Relaxed structures from a DFT study of Cu on Zn's site at the perfect screw dislocation in ZnSe (F-43m)

They can include metastable forms and reference structures, such as a clean host or a free molecule. Learned potentials proposed many of the starting structures, and made any amorphous part.

The defect in the dipole's cell (CuSe288Zn287, charge +2, net moment 1 μB), relaxed in r2SCAN:
576
Lattice="21.2817 -19.6264 2.0022 20.5827 19.6264 -2.0039 0 0 16.0278" pbc="T T T"
Zn 30.06 10.228 -0.952
Se 13.789 9.342 -0.826
Zn 13.802 6.885 -0.701
Se 27.725 9.467 -0.741
Zn 16.105 10.158 -0.663
Se 16.103 12.612 -0.671
Se 20.758 9.395 -0.572
Zn 23.067 10.239 -0.593
Zn 18.412 13.445 -0.552
Zn 25.377 13.525 -0.625
Se 18.459 6.095 -0.529
Se 25.415 6.186 -0.543
Zn 20.764 6.942 -0.494
Se 23.064 12.692 -0.548
Zn 25.422 3.746 -0.364
Se 18.393 15.897 -0.414
Zn 20.69 16.748 -0.368
Se 23.14 2.878 -0.278
Zn 18.484 3.642 -0.341
Se 20.605 19.197 -0.095
Se 20.961 -0.428 0.058
Se 27.862 -0.372 0.14
Zn 16.346 0.347 0.055
Zn 23.239 0.438 0.054
Se 14.085 -0.511 0.153
Zn 21.04 -2.877 0.328
Se 5.658 2.922 0.316
Se 25.718 -3.637 0.421
Zn 14.105 -2.933 0.544
Zn 28.046 -2.85 0.529
Zn 35.864 3.542 0.458
Zn 7.926 3.8 0.593
Se 33.573 2.634 0.676
Se 7.962 6.228 0.717
Se 30.404 -6.928 0.794
Zn 11.804 -6.177 0.913
Se 11.802 -3.737 0.937
Zn 31.246 6.929 0.911
Se 10.295 9.397 0.947
Zn 32.735 -6.152 1.035
Se 32.737 -3.705 0.993
Se 31.232 9.384 1.015
Zn 10.307 6.94 1.054
Zn 12.622 10.179 1.148
Se 9.47 -6.942 1.165
Se 12.677 2.726 1.312
Se 14.968 6.051 1.334
Se 28.898 6.225 1.253
Zn 26.554 10.276 1.282
Zn 14.926 13.442 1.309
Zn 7.102 -2.855 1.434
Zn 35.037 -2.889 1.379
Zn 28.863 3.801 1.389
Se 17.274 9.35 1.355
Se 24.242 9.442 1.404
Zn 19.584 10.19 1.428
Se 26.556 12.728 1.355
Se 4.773 -3.643 1.54
Zn 14.978 3.583 1.524
Se 21.94 6.142 1.52
Zn 17.277 6.892 1.453
Zn 24.242 6.992 1.461
Se 19.58 12.645 1.451
Zn 21.888 13.488 1.468
Se 21.863 15.942 1.617
Se 35.043 -0.45 1.739
Se 19.674 2.835 1.694
Se 26.597 2.919 1.652
Zn 21.965 3.694 1.704
Se 6.886 -0.378 1.827
Zn 2.299 0.439 1.914
Zn 37.311 0.359 1.92
Zn 19.795 0.394 2.035
Se 17.519 -0.469 2.081
Se 24.411 -0.392 2.085
Zn 12.783 0.288 2.059
Zn 26.671 0.498 2.093
Se 20.017 -16.793 2.276
Zn 22.309 -15.93 2.265
Se 22.219 -3.682 2.35
Zn 8.987 0.634 2.26
Zn 4.484 3.747 2.332
Se 22.285 -13.482 2.447
Zn 17.569 -2.917 2.367
Zn 24.524 -2.844 2.392
Se 37.125 2.788 2.398
Zn 17.615 -12.75 2.516
Zn 24.587 -12.632 2.509
Zn 19.929 -9.439 2.538
Se 19.931 -6.982 2.514
Zn 22.237 -6.138 2.499
Se 15.277 -3.761 2.538
Se 15.304 -13.607 2.637
Se 17.62 -10.29 2.611
Se 24.59 -10.181 2.564
Se 26.908 -6.895 2.611
Zn 15.285 -6.208 2.643
Se 29.247 -3.629 2.589
Se 9.138 3.007 2.621
Zn 26.901 -9.348 2.687
Se 31.736 -0.447 2.695
Zn 32.453 3.615 2.743
Zn 12.976 -9.461 2.814
Zn 29.235 -6.093 2.763
Se 12.971 -7.012 2.887
Se 32.412 6.076 2.869
Zn 10.648 -2.861 2.968
Zn 31.587 -2.845 2.982
Se 33.897 -6.994 3.068
Se 11.477 6.087 3.104
Zn 30.06 10.229 3.054
Zn 8.302 -6.097 3.207
Se 10.781 -0.459 3.214
Zn 11.517 3.627 3.221
Se 13.788 9.345 3.178
Zn 13.802 6.887 3.305
Zn 27.718 7.025 3.277
Se 27.725 9.467 3.266
Zn 16.101 10.167 3.338
Se 16.096 12.624 3.324
Se 36.197 -3.728 3.404
Se 8.306 -3.633 3.378
Se 30.077 3 3.362
Se 20.758 9.395 3.436
Zn 23.067 10.239 3.414
Zn 25.376 13.525 3.383
Se 18.459 6.095 3.477
Se 25.416 6.185 3.463
Zn 20.764 6.943 3.513
Se 23.063 12.693 3.459
Zn 18.406 13.449 3.453
Zn 38.501 -2.914 3.597
Zn 3.585 -2.845 3.577
Se 16.19 2.782 3.58
Zn 25.422 3.744 3.643
Se 18.386 15.902 3.591
Zn 20.685 16.749 3.639
Zn 29.947 0.623 3.702
Se 23.14 2.877 3.728
Zn 18.484 3.642 3.666
Se 38.456 -0.47 3.901
Se 3.458 -0.394 3.887
Zn 33.738 0.312 3.869
Zn 40.731 0.399 3.938
Zn 5.715 0.5 3.881
Se 20.601 19.198 3.917
Se 20.962 -0.428 4.063
Se 27.841 -0.379 4.147
Zn 16.347 0.347 4.062
Zn 23.241 0.437 4.056
Se 23.483 -16.747 4.247
Se 14.085 -0.51 4.16
Zn 18.836 -15.977 4.31
Zn 21.041 -2.877 4.333
Se 5.657 2.922 4.323
Se 18.744 -3.725 4.379
Se 25.712 -3.641 4.428
Se 18.808 -13.528 4.498
Se 25.76 -13.437 4.513
Zn 21.112 -12.68 4.461
Se 21.107 -10.227 4.538
Se 23.415 -6.931 4.514
Zn 18.76 -6.179 4.516
Zn 28.039 -2.855 4.535
Zn 35.911 3.586 4.454
Zn 16.457 -9.471 4.628
Zn 23.415 -9.385 4.561
Se 16.456 -7.018 4.635
Zn 25.726 -6.1 4.591
Zn 14.105 -2.933 4.551
Zn 7.926 3.798 4.6
Zn 14.152 -12.748 4.67
Zn 28.063 -12.602 4.703
Se 28.072 -10.158 4.71
Se 33.61 2.728 4.663
Se 7.961 6.225 4.725
Se 14.142 -10.293 4.791
Se 30.4 -6.938 4.803
Zn 30.405 -9.394 4.919
Zn 11.805 -6.176 4.92
Se 11.802 -3.737 4.943
Zn 31.244 6.932 4.919
Zn 32.731 -6.169 5.048
Se 32.732 -3.729 5.012
Se 10.294 9.391 4.955
Se 31.231 9.387 5.022
Zn 10.307 6.935 5.062
Se 9.47 -6.942 5.171
Zn 12.621 10.171 5.157
Se 12.676 2.726 5.319
Se 14.967 6.052 5.34
Se 28.899 6.221 5.259
Zn 26.555 10.276 5.29
Zn 14.929 13.423 5.324
Zn 7.101 -2.855 5.441
Zn 35.035 -2.925 5.414
Zn 28.866 3.795 5.388
Se 17.271 9.353 5.356
Se 24.242 9.441 5.41
Zn 19.582 10.192 5.433
Se 26.556 12.727 5.362
Se 4.772 -3.643 5.548
Zn 14.977 3.584 5.53
Se 21.94 6.141 5.527
Zn 17.276 6.894 5.458
Zn 24.242 6.991 5.468
Se 19.576 12.648 5.456
Zn 21.885 13.488 5.474
Se 21.858 15.943 5.624
Se 19.674 2.835 5.7
Se 26.597 2.918 5.659
Zn 21.965 3.693 5.711
Se 35.016 -0.505 5.793
Se 6.882 -0.379 5.837
Zn 2.296 0.439 5.923
Zn 37.277 0.352 5.921
Zn 19.796 0.393 6.04
Se 17.52 -0.469 6.087
Se 24.403 -0.393 6.093
Zn 12.783 0.288 6.065
Zn 26.661 0.497 6.099
Se 20.021 -16.789 6.282
Zn 22.312 -15.929 6.272
Zn 8.984 0.633 6.271
Zn 4.483 3.746 6.34
Se 22.217 -3.681 6.357
Zn 17.57 -2.917 6.373
Zn 24.521 -2.845 6.399
Se 37.123 2.783 6.403
Se 22.286 -13.481 6.454
Zn 17.628 -12.732 6.523
Zn 24.588 -12.632 6.516
Zn 19.934 -9.433 6.546
Se 19.932 -6.977 6.522
Zn 22.238 -6.136 6.506
Se 15.278 -3.76 6.544
Se 15.32 -13.575 6.642
Se 17.626 -10.276 6.618
Se 24.589 -10.182 6.571
Se 26.905 -6.897 6.618
Zn 15.286 -6.207 6.649
Se 29.24 -3.633 6.595
Se 9.137 3.006 6.63
Zn 26.901 -9.35 6.693
Se 31.714 -0.449 6.718
Zn 12.976 -9.459 6.822
Zn 29.232 -6.096 6.769
Zn 32.452 3.628 6.764
Se 12.972 -7.01 6.894
Se 32.413 6.085 6.878
Zn 10.648 -2.861 6.975
Zn 31.579 -2.849 6.987
Se 33.897 -7.006 7.08
Se 11.475 6.084 7.112
Zn 30.06 10.229 7.062
Zn 8.303 -6.098 7.213
Se 10.781 -0.459 7.221
Zn 11.516 3.624 7.229
Se 13.788 9.339 7.188
Zn 13.801 6.883 7.313
Zn 27.719 7.023 7.282
Se 27.726 9.465 7.272
Zn 16.104 10.156 7.348
Se 16.1 12.609 7.337
Se 36.203 -3.757 7.427
Se 8.307 -3.634 7.384
Se 30.076 3.003 7.368
Se 20.757 9.395 7.44
Zn 23.067 10.238 7.42
Zn 25.376 13.524 7.389
Se 18.458 6.095 7.482
Se 25.416 6.185 7.47
Zn 20.763 6.942 7.519
Se 23.063 12.692 7.464
Zn 18.406 13.447 7.462
Zn 38.496 -2.917 7.608
Zn 3.581 -2.845 7.585
Se 16.19 2.782 7.586
Zn 25.422 3.744 7.649
Se 18.384 15.901 7.601
Zn 20.682 16.749 7.648
Zn 29.931 0.629 7.719
Se 23.14 2.878 7.735
Zn 18.484 3.642 7.672
Se 38.439 -0.471 7.906
Se 3.45 -0.394 7.898
Zn 33.709 0.289 7.909
Zn 40.717 0.395 7.947
Zn 5.708 0.499 7.891
Se 20.583 19.197 7.931
Se 20.96 -0.427 8.071
Zn 16.347 0.347 8.069
Zn 23.237 0.438 8.064
Se 14.085 -0.51 8.167
Se 27.829 -0.38 8.154
Se 23.482 -16.747 8.255
Zn 18.834 -15.981 8.317
Zn 21.04 -2.877 8.341
Se 5.654 2.921 8.332
Se 18.743 -3.724 8.387
Se 25.708 -3.642 8.435
Se 18.809 -13.53 8.505
Se 25.76 -13.438 8.52
Zn 21.113 -12.681 8.468
Se 21.108 -10.228 8.545
Se 23.413 -6.931 8.521
Zn 18.761 -6.177 8.525
Zn 28.034 -2.855 8.54
Zn 35.911 3.584 8.457
Zn 16.458 -9.467 8.637
Zn 23.415 -9.386 8.568
Se 16.456 -7.015 8.643
Zn 25.724 -6.101 8.598
Zn 14.106 -2.932 8.557
Zn 7.923 3.797 8.608
Zn 14.156 -12.741 8.678
Zn 28.063 -12.603 8.71
Se 28.071 -10.159 8.717
Se 33.611 2.72 8.668
Se 7.96 6.225 8.733
Se 14.144 -10.287 8.799
Se 30.398 -6.94 8.809
Zn 30.404 -9.396 8.926
Zn 11.805 -6.176 8.927
Zn 31.245 6.935 8.928
Se 11.803 -3.737 8.951
Se 32.729 -3.734 9.017
Se 10.292 9.391 8.963
Se 31.232 9.389 9.031
Zn 32.731 -6.174 9.054
Zn 10.305 6.935 9.07
Se 9.471 -6.942 9.179
Zn 12.62 10.168 9.165
Se 12.676 2.725 9.327
Se 14.967 6.05 9.349
Se 28.899 6.223 9.266
Zn 26.555 10.275 9.296
Zn 14.931 13.411 9.332
Zn 7.102 -2.857 9.447
Zn 35.031 -2.934 9.423
Zn 28.866 3.798 9.395
Se 17.273 9.347 9.367
Se 24.242 9.441 9.417
Zn 19.583 10.189 9.44
Se 26.556 12.727 9.368
Zn 14.977 3.582 9.537
Se 21.94 6.142 9.534
Zn 17.277 6.89 9.466
Zn 24.242 6.991 9.474
Se 19.58 12.644 9.462
Zn 21.887 13.486 9.48
Se 4.773 -3.644 9.553
Se 21.863 15.941 9.627
Se 19.673 2.835 9.707
Se 26.597 2.92 9.666
Zn 21.965 3.694 9.718
Se 35.006 -0.515 9.83
Se 6.885 -0.38 9.841
Zn 37.267 0.346 9.931
Zn 2.282 0.437 9.934
Zn 19.796 0.394 10.049
Se 17.52 -0.468 10.095
Se 24.4 -0.393 10.102
Zn 12.783 0.287 10.073
Zn 26.656 0.5 10.107
Se 20.018 -16.791 10.29
Zn 22.309 -15.93 10.279
Zn 8.986 0.633 10.275
Zn 4.479 3.745 10.348
Se 22.217 -3.681 10.365
Zn 17.57 -2.916 10.381
Zn 24.52 -2.844 10.407
Se 37.12 2.779 10.408
Se 22.286 -13.482 10.462
Zn 17.629 -12.733 10.529
Zn 24.587 -12.633 10.523
Se 19.932 -6.978 10.529
Zn 22.238 -6.136 10.514
Se 15.32 -13.578 10.648
Se 17.627 -10.277 10.625
Se 24.588 -10.183 10.578
Zn 19.934 -9.433 10.553
Se 26.903 -6.898 10.625
Se 15.278 -3.76 10.552
Se 29.235 -3.635 10.601
Se 9.137 3.006 10.636
Zn 26.899 -9.351 10.7
Zn 15.286 -6.206 10.657
Se 31.699 -0.452 10.711
Zn 12.977 -9.458 10.83
Zn 29.23 -6.098 10.774
Zn 32.455 3.621 10.769
Se 12.972 -7.009 10.902
Se 32.415 6.078 10.885
Zn 10.649 -2.862 10.982
Zn 31.573 -2.853 10.985
Se 33.896 -7.008 11.088
Se 11.476 6.085 11.119
Zn 30.062 10.227 11.072
Zn 8.304 -6.1 11.222
Se 10.781 -0.46 11.228
Zn 11.516 3.625 11.236
Se 13.788 9.34 11.195
Zn 13.801 6.883 11.32
Zn 27.72 7.025 11.289
Se 27.726 9.467 11.28
Se 16.103 12.606 11.347
Se 36.206 -3.769 11.432
Se 8.307 -3.635 11.392
Se 30.077 3.005 11.375
Se 20.758 9.395 11.448
Zn 16.105 10.154 11.357
Zn 23.067 10.238 11.427
Zn 25.377 13.524 11.395
Se 18.458 6.094 11.491
Se 25.416 6.186 11.478
Zn 20.764 6.942 11.526
Se 23.064 12.692 11.471
Zn 18.41 13.443 11.467
Zn 38.495 -2.92 11.619
Zn 3.585 -2.847 11.589
Se 16.19 2.782 11.594
Se 18.393 15.896 11.604
Zn 29.928 0.631 11.725
Se 23.14 2.878 11.743
Zn 18.484 3.641 11.68
Zn 25.422 3.745 11.657
Zn 20.691 16.746 11.652
Se 38.404 -0.475 11.934
Se 3.457 -0.395 11.898
Zn 33.679 0.277 11.93
Zn 5.713 0.5 11.893
Se 20.601 19.195 11.923
Zn 40.692 0.39 11.964
Se 20.961 -0.427 12.08
Zn 16.347 0.347 12.076
Zn 23.239 0.438 12.076
Se 14.085 -0.511 12.175
Se 27.827 -0.377 12.162
Se 23.477 -16.749 12.264
Zn 18.831 -15.983 12.324
Zn 21.04 -2.876 12.349
Se 5.656 2.921 12.338
Se 18.744 -3.724 12.394
Se 25.711 -3.641 12.444
Se 18.808 -13.532 12.512
Se 25.757 -13.439 12.528
Zn 21.112 -12.682 12.476
Se 23.415 -6.931 12.529
Zn 18.761 -6.177 12.532
Zn 28.037 -2.85 12.548
Zn 35.908 3.574 12.462
Se 21.108 -10.229 12.552
Zn 16.458 -9.469 12.643
Zn 23.416 -9.385 12.575
Zn 25.727 -6.099 12.606
Zn 14.105 -2.933 12.565
Zn 7.925 3.799 12.614
Zn 14.157 -12.745 12.684
Zn 28.061 -12.603 12.718
Se 28.07 -10.158 12.724
Se 16.456 -7.017 12.65
Se 33.609 2.707 12.676
Se 7.961 6.226 12.739
Se 14.144 -10.291 12.806
Se 30.396 -6.939 12.816
Zn 30.402 -9.396 12.933
Zn 11.805 -6.177 12.935
Zn 31.25 6.923 12.939
Se 11.802 -3.737 12.958
Se 32.723 -3.735 13.02
Se 10.294 9.393 12.969
Se 31.234 9.379 13.041
Zn 32.728 -6.177 13.062
Zn 10.306 6.937 13.076
Se 9.471 -6.944 13.188
Zn 12.621 10.172 13.171
Se 12.676 2.725 13.334
Se 28.899 6.225 13.273
Zn 26.554 10.276 13.303
Zn 14.935 13.412 13.341
Zn 35.032 -2.969 13.427
Zn 28.863 3.801 13.399
Se 14.967 6.05 13.356
Se 17.274 9.348 13.376
Se 24.241 9.442 13.424
Zn 19.584 10.189 13.448
Se 26.556 12.728 13.376
Zn 7.103 -2.856 13.454
Zn 14.978 3.583 13.545
Se 21.94 6.142 13.541
Zn 17.277 6.891 13.474
Zn 24.242 6.992 13.481
Se 19.581 12.644 13.47
Zn 21.888 13.487 13.487
Se 4.774 -3.644 13.56
Se 21.864 15.941 13.636
Se 19.673 2.835 13.715
Se 26.597 2.92 13.674
Zn 21.965 3.694 13.725
Se 6.886 -0.379 13.846
Se 34.963 -0.553 13.87
Zn 2.296 0.439 13.932
Zn 37.242 0.343 13.978
Se 17.519 -0.469 14.102
Se 24.407 -0.391 14.112
Zn 12.783 0.288 14.08
Zn 19.795 0.394 14.057
Zn 26.666 0.5 14.122
Se 20.007 -16.795 14.301
Zn 22.302 -15.933 14.288
Zn 8.987 0.634 14.281
Se 22.219 -3.681 14.372
Zn 17.569 -2.917 14.388
Zn 24.522 -2.843 14.415
Se 37.099 2.771 14.427
Zn 4.482 3.747 14.353
Se 22.283 -13.484 14.47
Zn 17.626 -12.737 14.535
Zn 24.585 -12.632 14.531
Se 19.932 -6.979 14.536
Zn 22.238 -6.136 14.521
Se 17.626 -10.281 14.632
Se 24.591 -10.18 14.586
Zn 19.933 -9.435 14.56
Se 26.913 -6.887 14.632
Se 15.278 -3.761 14.559
Se 29.258 -3.609 14.608
Se 9.138 3.007 14.643
Se 15.318 -13.586 14.656
Zn 26.903 -9.343 14.708
Zn 15.285 -6.208 14.664
Se 31.743 -0.395 14.664
Zn 12.977 -9.462 14.837
Zn 29.242 -6.08 14.782
Zn 32.46 3.59 14.79
Se 12.972 -7.013 14.91
Se 32.419 6.057 14.897
Zn 10.648 -2.861 14.989
Zn 31.603 -2.807 14.989
Se 33.899 -7.003 15.094
Se 11.477 6.087 15.125
Zn 8.303 -6.098 15.228
Se 10.781 -0.459 15.236
Zn 11.517 3.626 15.242
Zn 27.718 7.024 15.297
Se 36.214 -3.767 15.441
Se 8.306 -3.634 15.399
Se 30.072 3.019 15.383
Zn 38.508 -2.925 15.62
Zn 3.586 -2.845 15.597
Se 16.19 2.782 15.601
Zn 29.965 0.647 15.723
Se 38.459 -0.478 15.919
Se 3.458 -0.394 15.904
Cu 33.712 0.217 15.89
Zn 5.715 0.5 15.9
Zn 40.733 0.395 15.955
Se 23.481 -16.748 16.268
Zn 18.818 -15.992 16.336
Se 18.743 -3.726 16.401
Se 18.8 -13.539 16.52
Se 25.76 -13.436 16.534
Zn 21.106 -12.686 16.483
Se 23.417 -6.93 16.535
Zn 18.76 -6.179 16.538
Se 21.106 -10.232 16.559
Zn 23.414 -9.386 16.582
Zn 25.729 -6.097 16.612
Zn 14.155 -12.753 16.692
Zn 28.063 -12.599 16.724
Se 28.074 -10.153 16.731
Zn 16.457 -9.473 16.65
Se 16.455 -7.02 16.657
Se 14.143 -10.298 16.814
Zn 30.407 -9.387 16.939
